Computed values

At the binary-encounter-Bethe (BEB) theory on Hartree-Fock orbitals with an ωB97M-V threshold level, gaseous Zr(CF3)Cl3 (name: trichloro(trifluoromethyl)zirconium) (remark: not checked against measurements; Hartree-Fock's electronic state may differ from DFT's) shows a maximum total electron ionization cross section σ<sub>max</sub> of 15.8 Å² and an energy of the electron-impact ionisation cross-section maximum of 88 eV. At the binary-encounter-Bethe (BEB) theory on Hartree-Fock orbitals with an ωB97M-V threshold level, gaseous ScCl2I (name: dichloroiodoscandium) (remark: not checked against measurements; Hartree-Fock's electronic state may differ from DFT's) shows a maximum total electron ionization cross section σ<sub>max</sub> of 14.2 Å² and an energy of the electron-impact ionisation cross-section maximum of 64 eV. According to binary-encounter-Bethe (BEB) theory on Hartree-Fock orbitals with an ωB97M-V threshold, gaseous FeCl(CO) (name: carbonylchloroiron) (remark: not checked against measurements; Hartree-Fock's electronic state may differ from DFT's) has a maximum total electron ionization cross section σ<sub>max</sub> of 8.57 Å² and an energy of the electron-impact ionisation cross-section maximum of 84 eV. According to binary-encounter-Bethe (BEB) theory on Hartree-Fock orbitals with an ωB97M-V threshold, gaseous Li(MeCp) (name: (methylcyclopentadienyl)lithium) (remark: not checked against measurements) has a maximum total electron ionization cross section σ<sub>max</sub> of 16.0 Å² and an energy of the electron-impact ionisation cross-section maximum of 68 eV. According to binary-encounter-Bethe (BEB) theory on Hartree-Fock orbitals with an ωB97M-V threshold, gaseous Mo(allyl)(CO)2 (name: (allyl)dicarbonylmolybdenum) (remark: not checked against measurements; Hartree-Fock's electronic state may differ from DFT's; a ground state's spin is unsure) has a maximum total electron ionization cross section σ<sub>max</sub> of 18.2 Å² and an energy of the electron-impact ionisation cross-section maximum of 78 eV. At the binary-encounter-Bethe (BEB) theory on Hartree-Fock orbitals with an ωB97M-V threshold level, gaseous BiCl3 (name: bismuth trichloride) (remark: not checked against measurements) shows a maximum total electron ionization cross section σ<sub>max</sub> of 13.3 Å² and an energy of the electron-impact ionisation cross-section maximum of 66 eV. At the binary-encounter-Bethe (BEB) theory on Hartree-Fock orbitals with an ωB97M-V threshold level, gaseous ZnMe(StBu) (name: (tert-butanethiolato)(methyl)zinc) (remark: not checked against measurements) shows a maximum total electron ionization cross section σ<sub>max</sub> of 20.1 Å² and an energy of the electron-impact ionisation cross-section maximum of 72 eV. At the binary-encounter-Bethe (BEB) theory on Hartree-Fock orbitals with an ωB97M-V threshold level, gaseous SiHFClI (name: chlorofluoroiodosilane) (remark: not checked against measurements) shows a maximum total electron ionization cross section σ<sub>max</sub> of 11.6 Å² and an energy of the electron-impact ionisation cross-section maximum of 68 eV. At the binary-encounter-Bethe (BEB) theory on Hartree-Fock orbitals with an ωB97M-V threshold level, gaseous Ni(CO)3(NCMe) (name: (acetonitrile)tricarbonylnickel) (remark: not checked against measurements; its ionization threshold is unsure; Hartree-Fock's electronic state may differ from DFT's) shows a maximum total electron ionization cross section σ<sub>max</sub> of 17.2 Å² and an energy of the electron-impact ionisation cross-section maximum of 100 eV. According to binary-encounter-Bethe (BEB) theory on Hartree-Fock orbitals with an ωB97M-V threshold, gaseous Te(SH)2 (name: bis(sulfanyl)tellurium) (remark: not checked against measurements) has a maximum total electron ionization cross section σ<sub>max</sub> of 13.1 Å² and an energy of the electron-impact ionisation cross-section maximum of 58 eV. According to binary-encounter-Bethe (BEB) theory on Hartree-Fock orbitals with an ωB97M-V threshold, gaseous SO2F2 (name: sulfuryl fluoride) (remark: not checked against measurements) has a maximum total electron ionization cross section σ<sub>max</sub> of 6.19 Å² and an energy of the electron-impact ionisation cross-section maximum of 116 eV. At the binary-encounter-Bethe (BEB) theory on Hartree-Fock orbitals with an ωB97M-V threshold level, gaseous (SiCl3)2O (name: hexachlorodisiloxane) shows a maximum total electron ionization cross section σ<sub>max</sub> of 22.7 Å². According to binary-encounter-Bethe (BEB) theory on Hartree-Fock orbitals with an ωB97M-V threshold, gaseous NiI (name: nickel monoiodide) (remark: not checked against measurements; its ionization threshold is unsure; Hartree-Fock's electronic state may differ from DFT's) has a maximum total electron ionization cross section σ<sub>max</sub> of 8.63 Å² and an energy of the electron-impact ionisation cross-section maximum of 56 eV. At the binary-encounter-Bethe (BEB) theory on Hartree-Fock orbitals with an ωB97M-V threshold level, gaseous InH2(NH2) (name: amidodihydridoindium) (remark: not checked against measurements) shows a maximum total electron ionization cross section σ<sub>max</sub> of 7.61 Å² and an energy of the electron-impact ionisation cross-section maximum of 75 eV. According to binary-encounter-Bethe (BEB) theory on Hartree-Fock orbitals with an ωB97M-V threshold, gaseous RuH (name: ruthenium monohydride) (remark: not checked against measurements; its ionization threshold is unsure; Hartree-Fock's electronic state may differ from DFT's) has a maximum total electron ionization cross section σ<sub>max</sub> of 6.62 Å² and an energy of the electron-impact ionisation cross-section maximum of 66 eV. According to binary-encounter-Bethe (BEB) theory on Hartree-Fock orbitals with an ωB97M-V threshold, gaseous LaI2 (name: lanthanum diiodide) (remark: not checked against measurements; Hartree-Fock's electronic state may differ from DFT's) has a maximum total electron ionization cross section σ<sub>max</sub> of 17.5 Å² and an energy of the electron-impact ionisation cross-section maximum of 50 eV.